Calculated properties

Q: What does transition-state theory on RPBE//r²SCAN+rVV10 give for the reaction Si-H* + GaMe3 → Si-GaMe2* + CH4 (ligand exchange on a hydrogen-ended surface) on Si(100)-(2×1):H, one H per surface dimer atom (1.18 nm² slab cell) (remark: not checked against measurements)?
A: The log10 of the rate of crossing the barrier in s⁻¹ (from the gas at 1 Torr, per free site, 100 °C) is -20.0, the log10 of the rate of crossing the barrier in s⁻¹ (from the gas at 1 Torr, per free site, 200 °C) is -15.7, the log10 of the rate of crossing the barrier in s⁻¹ (from the gas at 1 Torr, per free site, 300 °C) is -12.9 and the log10 of the rate of crossing the barrier in s⁻¹ (from the gas at 1 Torr, per free site, 400 °C) is -10.9.

Task: estimate the detailed balance with unit sticking on rev-vdW-DF2 result for AlH(CH3)2 adsorbed on Al-terminated θ-CuAl2(001) (remark: this method missed its lab check on binding energies).
Answer: log10 of the desorption rate constant in s⁻¹ (200 °C) 1.5, log10 of the desorption rate constant in s⁻¹ (300 °C) 4.2 and log10 of the desorption rate constant in s⁻¹ (400 °C) 6.0

Q: What does rev-vdW-DF2 give for isomerization of the cyclic adsorbate cyclo[CCCH(O)CHCHCH]* to ring-opened CHCHCHCCCHO* on Mo(110) (remark: this method missed its lab check)?
A: The activation barrier from the adsorbed reactant is 0.86 eV.

Q: What does r²SCAN+rVV10 give for t-phase Hf0.5Zr0.5O2 (P42/nmc) with 18.8% Ga (cation-site basis) and 4.69% compensating O vacancies (O-site basis) (zero external stress, random alloy modelled by one Hf13Zr13Ga6O61 SQS) (remark: the tetragonal cell is distorted, and is tetragonal only on average)?
A: The volume per cation site is 32.95 Å³.

Task: estimate the HSE06 result for interstitial Cl in alpha-AlF3 (space group R-3c) (remark: a lower state may be missing; the host's gap may be too narrow; the guest may have taken a host atom's site; this method missed its lab check).
Answer: transition level above valence band (0/-1) 5.26 eV and transition level below conduction band (0/-1) 5.28 eV

Q: What does r2SCAN give for an In atom (bonded to 4 O; to 5 O without the defect; 2.53 Å from the defect) at an O vacancy (charge 0; the missing O was bonded to 4 In; nearest metals In at 1.8 Å, In at 2.2 Å, In at 2.3 Å, In at 2.5 Å and In at 3.7 Å) in amorphous InGaZnO_x (In/Ga/Zn molar ratio 5/1/3) (remark: not checked against measurements; a learned potential made the glass; with the core hole its sign may differ)?
A: The initial-state In 1s binding-energy shift (relative to its element's mean in the defect-free film) is 0.60 eV and the initial-state In 1s binding-energy shift (relative to the same atom without the defect) is 0.31 eV.

Q: What does LC-ωPBE-D3(BJ)/SMD//B3LYP-D4 give for the aqueous cleavage of the Sn-N bond of Sn(OH)3-NHSn(OH)3 (a cluster model of the oxidised surface of a nitride of Sn) by H3PO4 (3 further explicit waters, etchant at 1 mol/L, a path on which the metal first binds the new group) (remark: this method missed its lab check; includes the metal's uptake of water; the metal may hold too few waters; forms with a further bridge, which can be much lower, were left out)?
A: The Gibbs energy of the reactant complex relative to the separated reactants (25 °C) is -64.5 kJ/mol, the Gibbs energy of the first transition state relative to the separated reactants (Sn-O forms, 25 °C) is -51.2 kJ/mol, the Gibbs energy of the intermediate relative to the separated reactants (with the bond whole and a new group other than water on the metal, 25 °C) is -120.6 kJ/mol and the Gibbs energy of the product complex relative to the separated reactants (25 °C) is -89.4 kJ/mol.

Q: What does r²SCAN ΔSCF give for a Zn atom (neighbours O at 1.95, 2.02, 2.04 and 2.24 Å; H at 1.82 Å; nearest metal In at 2.93 Å; 1.82 Å from the defect) at an O vacancy holding two H (charge 0; as two H on metals; the missing O was bonded to 2 In, 1 Ga and 1 Zn; nearest metals In at 2.1 Å, Zn at 2.2 Å, Ga at 2.3 Å, In at 2.6 Å and Zn at 3.0 Å) in amorphous InGaZnO4 (remark: not checked against measurements; a learned potential made the glass)?
A: The core-level Zn 2p binding-energy shift (relative to its element's mean in the defect-free film) is -0.40 eV.

Q: What does ωB97M-V//r²SCAN+rVV10 give for the reaction NH2* + HCOOH → O2CH* + NH3 (surface group's replacement) on β-Si3N4(10-10) surface with 4.5 NH2/nm² and 4.5 NH/nm² (1.32 nm² slab cell) (remark: not checked against measurements)?
A: The adsorption energy before reaction (negative if bound) is -0.81 eV, the reaction energy (from the separated reactants to the separated products) is -0.59 eV, the reaction energy (from the separated reactants to the adsorbed products, before desorption) is -0.95 eV and the desorption energy of the gaseous product is 0.36 eV.

Task: estimate the r²SCAN+rVV10 result for Nb,N-codoped polar orthorhombic ZrO2 (Pca2₁) with Nb on 3.12% of cation sites and N on 1.56% of anion sites (zero stress, single Zr31NbO63N SQS, homogeneous polarization switching via Pbcm, O ions crossing the cation planes) (remark: not checked against measurements).
Answer: switching barrier 127.4 meV per formula unit, energy of the reversed state relative to the start, with the dopants left in place 4.6 meV per formula unit and spontaneous polarization (half the charge switched along c) 66.1 μC/cm²

Q: What does harmonic transition-state theory on RPBE//rev-vdW-DF2 give for the reaction cyclo[C(CHCH)CCHCHCH]* → cyclo[C(CHC)CCHCHCH]* + H* on Rh(211)?
A: The log10 of the forward rate constant in s⁻¹ (200 °C) is 8.5, the log10 of the forward rate constant in s⁻¹ (300 °C) is 9.3, the log10 of the forward rate constant in s⁻¹ (400 °C) is 9.9 and the log10 of the backward rate constant in s⁻¹ (300 °C, per site at unit coverages) is 7.1.

Q: What does r²SCAN+rVV10 give for an unsupported (001) nanosheet comprising 2 cationic layers of orthorhombic Pca21-ZrO2 (polar axis ∥ c, bare, relaxed in-plane cell, as-cut areas, +/− faces defined by as-cut P) (remark: not checked against measurements; the film left that phase as it relaxed, and what it became depends on the search)?
A: The spacing between cation layers 1 and 2 (counted from the polarization's positive face) is 2.414 Å.